Computed values

Task: estimate the r²SCAN ΔSCF on r²SCAN+rVV10 geometries result for an F atom (in a molecule with no bond to the surface; bonded to Cl; F-Cl 1.66 Å) of intact adsorbed ClF3 on Ir(111)-(2×2) with 0.25 ML of O in fcc sites (adsorbed at a surface density of 0.98 × 10¹⁴ per cm²) (remark: its lab check passed, but had no case like this; partly dissociated, with a bond stretched by over 18%; at best metastable, as a reacted form is lower; a charge-transfer final state, so the main line may lie higher).
Answer: fluorine 1s electron binding energy below the Fermi level after calibration against a single experimental peak 683.86 eV

Q: What does PBEsol on r²SCAN+rVV10 geometries give for a free-standing (101) film of 8 cation layers cut from polar orthorhombic (Pca21) HfO2 (polar axis c, with 2 H2O taken up on each face and 1 × (H⁺ taken off on the positive face and H⁺ added on the negative face) per 36 Å² cell) (remark: not checked against measurements)?
A: The surface formation energy (mean of both faces, relative to the crystal and free H2O at 0 K) is 0.19 J m-2, the ΔE vs. bulk m-phase (P21/c) and free H2O at 0 K is 114.3 meV per cation, the parent-crystal ΔE vs. bulk monoclinic (P21/c) is 60.0 meV per cation and the cumulative H2O adsorption energy per cell on the initially bare film (negative if energetically favoured) is -8.081 eV.